Computed values

Q: What does WC give for tetragonal Fe$_{7}$CoPdNi$_{5}$ in P4mm, #99 (-1.5% biaxial strain in the (001) plane)?
A: The density of states within about 0.4 eV of the Fermi energy is 0.951 states/eV per atom, the electron spin polarization in an energy window around E$_{F}$ is -16.46 % and the largest local spin magnetic moment μ$_{spin}$ is 2.615 Bohr magnetons.

Task: estimate the LDA result for monoclinic Hg$_{4}$Cr$_{2}$As$_{3}$I$_{3}$ in Pm, #6 (+0.75% biaxial strain in the (100) plane).
Answer: density of states within about 0.4 eV of the Fermi energy 0.240 states/eV per atom, electron spin polarization in an energy window around E$_{F}$ 70.45 % and largest local spin magnetic moment μ$_{spin}$ 4.250 Bohr magnetons

Task: estimate the PBE result for Al3N2P in P3m1 (on the lattice of Ga3N2P).
Answer: density of states within about 0.4 eV of the Fermi energy 0.060 states/eV per atom

Task: estimate the rev-vdW-DF2 result for trigonal Hf$_{2}$Si$_{6}$C$_{5}$Ge$_{3}$ in P3m1, #156.
Answer: density of states within about 0.4 eV of the Fermi energy 0.236 states/eV per atom

Q: What does PBE give for orthorhombic La$_{2}$Ag$_{3}$Cu$_{3}$Al$_{4}$ in Amm2, #38 (+0.8% uniaxial strain along [010])?
A: The density of states within about 0.4 eV of the Fermi energy is 0.458 states/eV per atom, the E$_{strained}$ − E$_{unstrained}$ is 0.403 meV/atom and the tension-positive uniaxial stress is 0.790 GPa.

Task: estimate the PBE result for monoclinic Hf$_{3}$Ta$_{2}$S$_{2}$Se$_{8}$ in Cm, #8 (+2% biaxial strain in the (010) plane, other dimensions held).
Answer: density of states within about 0.4 eV of the Fermi energy 0.320 states/eV per atom

Task: estimate the AM05 result for Ti3Nb3C4Si2 in P3m1.
Answer: density of states within about 0.4 eV of the Fermi energy 0.392 states/eV per atom

Task: estimate the TPSS result for orthorhombic HfTaSi in Pnma, #62.
Answer: density of states within about 0.4 eV of the Fermi energy 0.498 states/eV per atom

Task: estimate the PBEsol result for orthorhombic Al$_{3}$Ga$_{3}$N$_{4}$As$_{2}$ in Amm2, #38 (at 10 GPa).
Answer: density of states within about 0.4 eV of the Fermi energy 0.204 states/eV per atom

Task: estimate the PW91 result for Ca3LaGe8 in P-4m2 (+0.5% biaxial strain in the (100) plane).
Answer: density of states within about 0.4 eV of the Fermi energy 0.316 states/eV per atom

Task: estimate the TPSS result for monoclinic Pt$_{5}$Te$_{4}$ in P2$_{1}$/c, #14 (on the lattice of Pt5Se4).
Answer: density of states within about 0.4 eV of the Fermi energy 0.307 states/eV per atom

Task: estimate the PBE result for tetragonal NiCu$_{8}$Sn$_{3}$ in I$\bar{4}$m2, #119.
Answer: density of states within about 0.4 eV of the Fermi energy 0.280 states/eV per atom

Q: What does optB88-vdW give for rhombohedral LaIr$_{3}$ in R$\bar{3}$m, #166 (-0.8% biaxial strain in the (0001) plane) (remark: doubtful: the average over energy may be far from the value at the Fermi level itself, and can even change the other way)?
A: The density of states within about 0.4 eV of the Fermi energy is 0.851 states/eV per atom.

Task: estimate the PBE result for tetragonal Al$_{8}$Te$_{3}$Se$_{2}$S$_{3}$ in P4mm, #99.
Answer: density of states within about 0.4 eV of the Fermi energy 0.293 states/eV per atom

Q: What does PBE give for trigonal CoAg$_{2}$Al in P3m1, #156 (no spin)?
A: The density of states within about 0.4 eV of the Fermi energy is 0.761 states/eV per atom and the E − E(FM start) is 67.61 meV per Co atom.

Task: estimate the LAK result for trigonal TaSi$_{5}$C$_{6}$ in P3m1, #156 (-1.6% biaxial strain in the (11-20) plane).
Answer: density of states within about 0.4 eV of the Fermi energy 0.139 states/eV per atom

Q: What does PBE give for trigonal Cu$_{4}$S$_{3}$Se in P3m1, #156?
A: The density of states within about 0.4 eV of the Fermi energy is 0.819 states/eV per atom.

Task: estimate the PBE result for tetragonal Mn$_{2}$CuAuIn$_{8}$ in P422, #89.
Answer: density of states within about 0.4 eV of the Fermi energy 0.531 states/eV per atom, electron spin polarization in an energy window around E$_{F}$ 1.68 % and largest local spin magnetic moment μ$_{spin}$ 3.239 Bohr magnetons

Task: estimate the r²SCAN result for monoclinic Ti$_{4}$Pt$_{3}$NiSi$_{8}$ in Pm, #6 (+2% uniaxial strain along [001]).
Answer: density of states within about 0.4 eV of the Fermi energy 0.530 states/eV per atom

Q: What does LDA give for monoclinic Mo$_{7}$CrN$_{8}$ in Cm, #8?
A: The density of states within about 0.4 eV of the Fermi energy is 0.440 states/eV per atom.

Q: What does LDA give for hexagonal Fe$_{3}$TlSe$_{3}$ in P6$_{3}$/m, #176 (spins ferromagnetic)?
A: The density of states within about 0.4 eV of the Fermi energy is 0.619 states/eV per atom, the electron spin polarization in an energy window around E$_{F}$ is 25.74 % and the largest local spin magnetic moment μ$_{spin}$ is 2.187 Bohr magnetons.

Q: What does r²SCAN give for Cu15Al4 in P4/mmm (+1.5% biaxial strain in the (001) plane)?
A: The density of states within about 0.4 eV of the Fermi energy is 0.294 states/eV per atom, the E$_{strained}$ − E$_{unstrained}$ is 2.370 meV/atom and the mean in-plane normal stress in the tension-positive convention is 1.895 GPa.

Task: estimate the optB86b-vdW result for orthorhombic Fe$_{7}$PdB$_{4}$ in Amm2, #38 (at 2.5 GPa).
Answer: density of states within about 0.4 eV of the Fermi energy 0.764 states/eV per atom, electron spin polarization in an energy window around E$_{F}$ -22.21 % and largest local spin magnetic moment μ$_{spin}$ 2.113 Bohr magnetons

Task: estimate the r²SCAN result for Mo3Si5C8 in P3m1 (+2% biaxial strain in the (10-10) plane).
Answer: density of states within about 0.4 eV of the Fermi energy 0.379 states/eV per atom, E$_{strained}$ − E$_{unstrained}$ 11.96 meV/atom and mean in-plane normal stress in the tension-positive convention 8.589 GPa

Q: What does r2SCAN+rVV10 give for orthorhombic Ni$_{4}$GeSi in Pmc2$_{1}$, #26?
A: The density of states within about 0.4 eV of the Fermi energy is 0.413 states/eV per atom.

Task: estimate the PBEsol result for tetragonal Li$_{2}$NbSe$_{2}$ in P$\bar{4}$m2, #115 (P-4m2 order with 67% unlike pairs).
Answer: density of states within about 0.4 eV of the Fermi energy 0.880 states/eV per atom

Task: estimate the PBE result for orthorhombic Mg$_{10}$ZnAs in Amm2, #38.
Answer: density of states within about 0.4 eV of the Fermi energy 0.383 states/eV per atom

Task: estimate the r²SCAN result for tetragonal Sb$_{2}$Ba$_{2}$CuO$_{6}$ in I4/mmm, #139.
Answer: density of states within about 0.4 eV of the Fermi energy 0.126 states/eV per atom

Task: estimate the SCAN result for monoclinic TiHf$_{2}$TaO$_{8}$ in P2, #3 (remark: doubtful: the average over energy may be far from the value at the Fermi level itself, and can even change the other way).
Answer: density of states within about 0.4 eV of the Fermi energy 0.262 states/eV per atom and electron spin polarization in an energy window around E$_{F}$ 82.64 %

Task: estimate the PBE result for orthorhombic MnNiGe (+1.2% uniaxial strain along [010]).
Answer: density of states within about 0.4 eV of the Fermi energy 0.511 states/eV per atom, electron spin polarization in an energy window around E$_{F}$ -31.71 %, largest local spin magnetic moment μ$_{spin}$ 2.996 Bohr magnetons and E$_{strained}$ − E$_{unstrained}$ 0.464 meV/atom

Task: estimate the PBE result for V6As5P in P-62m (at 1.5 GPa).
Answer: density of states within about 0.4 eV of the Fermi energy 0.685 states/eV per atom

Q: What does PBEsol give for MnZn3 in P4/mmm (-0.8% biaxial strain in the (001) plane)?
A: The density of states within about 0.4 eV of the Fermi energy is 0.426 states/eV per atom, the largest local spin magnetic moment μ$_{spin}$ is 2.520 Bohr magnetons, the E$_{strained}$ − E$_{unstrained}$ is 1.052 meV/atom and the mean in-plane normal stress in the tension-positive convention is -1.224 GPa.
As measured, unstrained MnZn3 (α) has an ordered moment of 2.5 μB (for Mn, neutron diffraction).